[DFT (r2SCAN)] FeCo7Pd4 (P3m1, #156) (remark: doubtful: it includes the strain energy of another functional's geometry): enthalpy of formation = 0.05 eV atom⁻¹
[PET-OMAD-S (machine-learned potential)] Sr5Ga2 (001) (C2/c, #15), film 8.1 angstroms in thickness: surface formation energy = 0.48 J/m^2
[hybrid DFT (HSE06)] BaPd4B (Pnma, #62), Au-on-Pd substitution (Au_Pd) (11-fold site), 1 out of 16: average DOS within approximately ±0.4 eV of the Fermi level = 0.240 states/eV per atom
[AM05] Sc4C3 (I-43d) (remark: doubtful: the gap is so narrow that the bands may be inverted): hole effective mass (harmonic mean over directions) = 0.116 m_e
[DFT-PBEsol] Co7Ni5 (Pmm2, #25), neutral vacant Co site (Va_Co) (site 1 of 5), 36 atoms/cell: average outward displacement of the defect's nearest neighbors = -0.019 angstrom, largest atomic shift in the host crystal = 0.033 angstrom
[DFT (r2SCAN)] KMnCl3 (P-1, #2), neutral vacant Cl site (Va_Cl) (site 1 of 3), 30 atoms/cell (remark: doubtful: the run may have ended in a false, metastable or unconverged electronic or spin state): average outward displacement of the defect's nearest neighbors = 0.592 angstrom, largest atomic shift in the host crystal = 0.615 angstrom
[hybrid DFT (HSE06)] In2Al4AsSb5 (P1, #1), Mg-on-In substitution (Mg_In) (next to 1 As and 3 Sb), 1 out of 4: theoretical width of the largest electronic gap close to E_F = 0.796 eV, theoretical ε(lowest unoccupied) − ε(highest occupied) = 0.000 eV
[hybrid DFT (HSE06)] Cd5STe4 (010) (Cm, #8), film 9.0 angstroms in thickness: average distance from each atom to its closest neighbor = 2.677 angstrom, geometric slab thickness excluding atomic radii = 7.431 angstrom, shortest interatomic distance = 2.483 angstrom